First-principles data

Task: estimate the PET-OMAD-S (machine-learned potential) result for ordered Ga0.5Al2.5N2As (#156).
Answer: bulk modulus 122 GPa

Task: estimate the SevenNet-l3i5+D3(BJ) (machine-learned potential) result for SrPbTi2O6 (#99) (remark: doubtful: the cell is unstable against strain in DFT).
Answer: bulk modulus 123 GPa

Task: estimate the r2SCAN+rVV10 result for ordered MoS0.25SeTe0.75 (#156).
Answer: bulk modulus 46 GPa

Q: What does SevenNet-l3i5 (machine-learned potential) give for cubic rubidium lead triiodide (#221)?
A: The bulk modulus is 22 GPa.

Q: What does PET-OMat-S (machine-learned potential) give for Ag3CuCo2Sn2 (#38)?
A: The bulk modulus is 89 GPa.

Task: estimate the SevenNet-0 (machine-learned potential) result for NiAuPd2In2 (#156).
Answer: bulk modulus 126 GPa

Task: estimate the MACE-MPA-0 (machine-learned potential) result for ordered In0.6Ga0.4Sb (#160).
Answer: bulk modulus 44 GPa

Q: What does PET-OMat-S (machine-learned potential) give for hexagonal germania?
A: The bulk modulus is 38 GPa.
As measured, it has a bulk modulus of 35 GPa (quartz).